SiO2/Si(110) stack, interstitial H (charge +1; 1.2 Å into the amorphous SiO2 from the interface; nearest its centre are H at 0.0 Å, O at 1.0 Å and Si at 2.3 Å) in a stack / PBEsol on HSE06 geometries (remark: atoms' shifts narrowly missed their lab check; one small model of the interface) / initial-state O 1s binding-energy shift caused by the defect (one atom 3.4 Å from the defect's centre) 0.90 eV / initial-state Si 2p binding-energy shift caused by the defect (one atom 3.7 Å from the defect's centre) 0.44 eV
orthorhombic Hf0.5Zr0.5O2 between TiN(111) electrodes with 5.6 more O per nm², F on O's site (2.0 Å into the orthorhombic Hf0.5Zr0.5O2 from the electrode's outer plane that the polarization points towards; nearest its centre are F at 0.0 Å, Hf at 2.1 Å and Hf at 2.2 Å) in a stack / PBEsol on r2SCAN geometries (remark: atoms' shifts narrowly missed their lab check; one small model of the interface; the oxide has a head-to-head domain wall) / initial-state O 1s binding-energy shift caused by the defect (one atom 2.6 Å from the defect's centre, the higher in value of 2 sorts there) -0.06 eV / initial-state O 1s binding-energy shift caused by the defect (one atom 2.7 Å from the defect's centre) -0.07 eV / initial-state Ti 2p binding-energy shift caused by the defect (one atom 2.9 Å from the defect's centre) -0.22 eV / initial-state Hf 4f binding-energy shift caused by the defect (one atom 3.0 Å from the defect's centre) -0.02 eV / initial-state N 1s binding-energy shift caused by the defect (one atom 3.1 Å from the defect's centre) -0.04 eV / initial-state Ti 2p binding-energy shift caused by the defect (one atom 3.1 Å from the defect's centre) 0.06 eV
monoclinic HfO2(010) sandwiched between TiN(001) electrodes, N on O's site (2.1 Å into the monoclinic HfO2(010) from the electrode's outer plane; nearest its centre are N at 0.0 Å, Ti at 1.9 Å and Hf at 1.9 Å) in a stack / PBEsol on r2SCAN geometries (remark: atoms' shifts narrowly missed their lab check; one small model of the interface; the stack has a lower, rebuilt form; includes a wider rearrangement of the stack; atoms move off their sites) / initial-state O 1s binding-energy shift caused by the defect (one atom 3.3 Å from the defect's centre) -0.66 eV / initial-state Ti 2p binding-energy shift caused by the defect (one atom 3.4 Å from the defect's centre) -0.08 eV / initial-state O 1s binding-energy shift caused by the defect (one atom 3.4 Å from the defect's centre) 0.18 eV / initial-state Ti 2p binding-energy shift caused by the defect (one atom 3.6 Å from the defect's centre) -0.39 eV
monoclinic HfO2(001) on amorphous SiO2, O vacancy with added 2 H (charge +4; 1.6 Å into the monoclinic HfO2 from the interface; nearest its centre are O at 2.1 Å, Hf at 2.1 Å and O at 2.2 Å) in a stack / PBEsol on HSE06 geometries (remark: atoms' shifts narrowly missed their lab check; one small model of the interface; the passivant doesn't stay bonded at the defect) / initial-state O 1s binding-energy shift caused by the defect (one atom 4.0 Å from the defect's centre) 1.22 eV / initial-state O 1s binding-energy shift caused by the defect (one atom 4.4 Å from the defect's centre) 0.84 eV / initial-state Hf 4f binding-energy shift caused by the defect (one atom 4.8 Å from the defect's centre) 1.06 eV / initial-state Si 2p binding-energy shift caused by the defect (one atom 4.9 Å from the defect's centre) 1.00 eV / initial-state O 1s binding-energy shift caused by the defect (mean over 2 atoms 5.1 Å from the defect's centre) 0.76 eV
HfO2/SiO2 bilayer on (001) silicon, O vacancy (charge 0; 2.2 Å into the amorphous SiO2 from the Si/SiO2 interface at the channel's upper face; nearest its centre are Si at 1.2 Å, Si at 1.4 Å and O at 2.2 Å) in a stack / PBEsol on HSE06 geometries (remark: atoms' shifts narrowly missed their lab check; one small model of the interface) / initial-state O 1s binding-energy shift caused by the defect (one atom 2.8 Å from the defect's centre) -0.04 eV / initial-state Si 2p binding-energy shift caused by the defect (mean over 2 atoms 3.4 Å from the defect's centre) -0.03 eV / initial-state Si 2p binding-energy shift caused by the defect (one atom 3.5 Å from the defect's centre) 0.06 eV / initial-state O 1s binding-energy shift caused by the defect (one atom 3.7 Å from the defect's centre) -0.01 eV / initial-state O 1s binding-energy shift caused by the defect (mean over 2 atoms 3.8 Å from the defect's centre) -0.03 eV / initial-state Si 2p binding-energy shift caused by the defect (mean over 2 atoms 3.8 Å from the defect's centre) 0.07 eV
non-crystalline ZrO2 layer over a non-crystalline Al2O3 underlayer, O vacancy (charge 0; 0.6 Å into the amorphous ZrO2 from the interface; nearest its centre are Al at 1.8 Å, Zr at 2.0 Å and Zr at 2.2 Å) in a stack / PBEsol on HSE06 geometries (remark: atoms' shifts narrowly missed their lab check; one small model of the interface) / initial-state O 1s binding-energy shift caused by the defect (mean over 2 atoms 3.7 Å from the defect's centre) 0.02 eV / initial-state Al 2p binding-energy shift caused by the defect (one atom 3.9 Å from the defect's centre) 0.07 eV
nitrided SiO2 on the (0001) and (000-1) faces of 4H-SiC, interstitial O (charge 0; 0.5 Å into the 4H-SiC from the interface at the C face (000-1) of 4H-SiC; nearest its centre are O at 0.0 Å, C at 1.4 Å and Si at 1.6 Å) in a stack / PBEsol on HSE06 geometries (remark: atoms' shifts narrowly missed their lab check; one small model of the interface; a lower structure may be missing) / initial-state O 1s binding-energy shift caused by the defect (one atom 2.7 Å from the defect's centre) -0.11 eV / initial-state Si 2p binding-energy shift caused by the defect (one atom 2.7 Å from the defect's centre) -0.13 eV / initial-state Si 2p binding-energy shift caused by the defect (one atom 2.8 Å from the defect's centre) 0.04 eV / initial-state C 1s binding-energy shift caused by the defect (one atom 2.9 Å from the defect's centre) 0.16 eV / initial-state C 1s binding-energy shift caused by the defect (one atom 3.0 Å from the defect's centre) 0.25 eV / initial-state Si 2p binding-energy shift caused by the defect (one atom 3.0 Å from the defect's centre) 0.15 eV
Al2O3 on Al0.25Ga0.75N(0001), O vacancy (charge 0; 3.9 Å into the amorphous Al2O3 from the interface at the N face (000-1) of Al0.25Ga0.75N; nearest its centre are Al at 1.8 Å, Al at 2.0 Å and Al at 2.1 Å) in a stack / PBEsol on HSE06 geometries (remark: atoms' shifts narrowly missed their lab check; one small model of the interface; the glass has partly ordered) / initial-state O 1s binding-energy shift caused by the defect (one atom 2.6 Å from the defect's centre, the lower in value of 2 sorts there) 0.03 eV / initial-state O 1s binding-energy shift caused by the defect (one atom 2.6 Å from the defect's centre, the higher in value of 2 sorts there) 0.09 eV / initial-state O 1s binding-energy shift caused by the defect (one atom 2.8 Å from the defect's centre) 0.14 eV / initial-state O 1s binding-energy shift caused by the defect (one atom 2.9 Å from the defect's centre) -0.09 eV / initial-state O 1s binding-energy shift caused by the defect (mean over 2 atoms 3.1 Å from the defect's centre) 0.04 eV / initial-state Al 2p binding-energy shift caused by the defect (one atom 3.2 Å from the defect's centre) -0.03 eV
metal-insulator-metal stack (amorphous Al2O3, Mo(110) electrodes, O excess of 6.2 atoms/nm²), Si on Al's site (2.9 Å into the amorphous Al2O3 from the electrode's outer plane; nearest its centre are Si at 0.0 Å, O at 1.6 Å and O at 1.6 Å) in a stack / PBEsol on r2SCAN geometries (remark: atoms' shifts narrowly missed their lab check; one small model of the interface; the stack has a lower, rebuilt form; includes a wider rearrangement of the stack) / initial-state O 1s binding-energy shift caused by the defect (one atom 1.6 Å from the defect's centre, the 3rd highest in value of 3 sorts there) 0.07 eV / initial-state O 1s binding-energy shift caused by the defect (one atom 1.6 Å from the defect's centre, the 2nd highest in value of 3 sorts there) 0.87 eV / initial-state O 1s binding-energy shift caused by the defect (mean over 2 atoms 1.6 Å from the defect's centre, the highest in value of 3 sorts there) 1.60 eV / initial-state Al 2p binding-energy shift caused by the defect (one atom 2.7 Å from the defect's centre) 0.64 eV / initial-state Al 2p binding-energy shift caused by the defect (one atom 3.0 Å from the defect's centre) 0.44 eV / initial-state Al 2p binding-energy shift caused by the defect (one atom 3.1 Å from the defect's centre, the lower in value of 2 sorts there) 0.35 eV
non-crystalline Al2O3 layer over a non-crystalline InGaZnO4 underlayer, O vacancy (charge +2; 0.4 Å into the amorphous Al2O3 from the interface; nearest its centre are O at 1.3 Å, In at 2.1 Å and Al at 2.2 Å) in a stack / PBEsol on HSE06 geometries (remark: atoms' shifts narrowly missed their lab check; one small model of the interface; includes a wider rearrangement of the stack; atoms move off their sites) / initial-state O 1s binding-energy shift caused by the defect (one atom 1.3 Å from the defect's centre) 0.51 eV / initial-state In 3d binding-energy shift caused by the defect (one atom 2.1 Å from the defect's centre) -0.01 eV / initial-state Al 2p binding-energy shift caused by the defect (one atom 2.2 Å from the defect's centre) 0.43 eV / initial-state O 1s binding-energy shift caused by the defect (one atom 2.3 Å from the defect's centre) 0.70 eV / initial-state Al 2p binding-energy shift caused by the defect (one atom 2.5 Å from the defect's centre) 0.44 eV / initial-state In 3d binding-energy shift caused by the defect (one atom 2.6 Å from the defect's centre) 0.46 eV
non-crystalline HfO2 layer over a non-crystalline In3GaZn2O8 underlayer, interstitial H (charge +1; 0.2 Å into the amorphous HfO2 from the interface; nearest its centre are H at 0.0 Å, O at 1.0 Å and O at 2.1 Å) in a stack / PBEsol on HSE06 geometries (remark: atoms' shifts narrowly missed their lab check; one small model of the interface) / initial-state O 1s binding-energy shift caused by the defect (one atom 1.0 Å from the defect's centre) 1.47 eV / initial-state O 1s binding-energy shift caused by the defect (one atom 2.1 Å from the defect's centre) 0.14 eV / initial-state Hf 4f binding-energy shift caused by the defect (one atom 2.5 Å from the defect's centre) 0.37 eV / initial-state Zn 2p binding-energy shift caused by the defect (one atom 2.5 Å from the defect's centre) 0.20 eV / initial-state O 1s binding-energy shift caused by the defect (one atom 2.6 Å from the defect's centre) 0.15 eV / initial-state In 3d binding-energy shift caused by the defect (one atom 2.7 Å from the defect's centre) 0.12 eV
non-crystalline Al2O3 layer over a non-crystalline InGaZn4O7 underlayer, Si on Zn's site with added H (charge +1; 2.6 Å into the amorphous InGaZn4O7 from the interface; nearest its centre are O at 1.1 Å, H at 1.3 Å and Si at 1.3 Å) in a stack / PBEsol on HSE06 geometries (remark: atoms' shifts narrowly missed their lab check; one small model of the interface; includes a wider rearrangement of the stack) / initial-state O 1s binding-energy shift caused by the defect (one atom 1.1 Å from the defect's centre) 0.30 eV / initial-state O 1s binding-energy shift caused by the defect (one atom 2.2 Å from the defect's centre, the lower in value of 2 sorts there) 0.72 eV / initial-state O 1s binding-energy shift caused by the defect (one atom 2.2 Å from the defect's centre, the higher in value of 2 sorts there) 1.40 eV / initial-state O 1s binding-energy shift caused by the defect (one atom 2.3 Å from the defect's centre) 1.41 eV / initial-state O 1s binding-energy shift caused by the defect (one atom 2.8 Å from the defect's centre, the lower in value of 2 sorts there) -0.28 eV / initial-state O 1s binding-energy shift caused by the defect (one atom 2.8 Å from the defect's centre, the higher in value of 2 sorts there) 1.21 eV
SiO2 on (001)-oriented Si0.75Ge0.25 strained to match the silicon lattice, Si dangling bond (backed by three Si) with As in place of the Si (charge 0; 0.6 Å into the Si0.75Ge0.25 from the interface; nearest its centre are As at 0.0 Å, Si at 2.4 Å and Si at 2.4 Å) in a stack / PBEsol on HSE06 geometries (remark: atoms' shifts narrowly missed their lab check; one small model of the interface; the alloy is an ordered stand-in) / initial-state O 1s binding-energy shift caused by the defect (one atom 3.9 Å from the defect's centre) -0.02 eV / initial-state Si 2p binding-energy shift caused by the defect (mean over 2 atoms 3.9 Å from the defect's centre) 0.01 eV / initial-state Si 2p binding-energy shift caused by the defect (one atom 4.0 Å from the defect's centre) 0.01 eV / initial-state O 1s binding-energy shift caused by the defect (one atom 4.0 Å from the defect's centre) -0.02 eV / initial-state Si 2p binding-energy shift caused by the defect (one atom 4.1 Å from the defect's centre) 0.01 eV / initial-state O 1s binding-energy shift caused by the defect (one atom 4.1 Å from the defect's centre) 0.00 eV
amorphous HfO2 on monolayer MoS2, O dangling bond (backed by two Hf) (charge +1; 1.8 Å into the amorphous HfO2 from the interface; nearest its centre are O at 0.0 Å, O at 1.5 Å and Hf at 2.2 Å) in a stack / PBEsol on HSE06+D3(BJ) geometries (remark: atoms' shifts narrowly missed their lab check; one small model of the interface) / initial-state O 1s binding-energy shift caused by the defect (one atom 3.2 Å from the defect's centre) 0.16 eV / initial-state Hf 4f binding-energy shift caused by the defect (one atom 3.3 Å from the defect's centre) 0.20 eV / initial-state O 1s binding-energy shift caused by the defect (mean over 2 atoms 3.4 Å from the defect's centre, the lower in value of 2 sorts there) 0.17 eV / initial-state O 1s binding-energy shift caused by the defect (one atom 3.4 Å from the defect's centre, the higher in value of 2 sorts there) 0.34 eV / initial-state S 2p binding-energy shift caused by the defect (one atom 3.6 Å from the defect's centre) 0.07 eV / initial-state O 1s binding-energy shift caused by the defect (one atom 3.6 Å from the defect's centre) 0.30 eV
HfO2 on Si(001), O vacancy (charge +2; 4.2 Å into the amorphous HfO2 from the interface; nearest its centre are O at 0.1 Å, Hf at 2.0 Å and Hf at 2.1 Å) in a stack / PBEsol on HSE06 geometries (remark: atoms' shifts narrowly missed their lab check; one small model of the interface; includes a wider rearrangement of the stack; atoms move off their sites; the defect has rebonded away from its first site; not converged with the cell's size) / initial-state O 1s binding-energy shift caused by the defect (mean over 2 atoms 2.8 Å from the defect's centre) 0.41 eV / initial-state O 1s binding-energy shift caused by the defect (one atom 2.9 Å from the defect's centre) 0.41 eV / initial-state O 1s binding-energy shift caused by the defect (one atom 3.0 Å from the defect's centre) 0.38 eV / initial-state O 1s binding-energy shift caused by the defect (one atom 3.1 Å from the defect's centre) 0.43 eV / initial-state O 1s binding-energy shift caused by the defect (one atom 3.2 Å from the defect's centre) 0.34 eV / initial-state O 1s binding-energy shift caused by the defect (one atom 3.3 Å from the defect's centre) 1.09 eV
amorphous SiO2 on amorphous InGaZnO4 (model 2), O vacancy with added 2 F (charge 0; 1.5 Å into the amorphous InGaZnO4 from the interface; nearest its centre are F at 1.0 Å, Zn at 1.5 Å and F at 1.7 Å) in a stack / PBEsol on HSE06 geometries (remark: atoms' shifts narrowly missed their lab check; one small model of the interface; includes a wider rearrangement of the stack) / initial-state O 1s binding-energy shift caused by the defect (one atom 4.6 Å from the defect's centre) -0.09 eV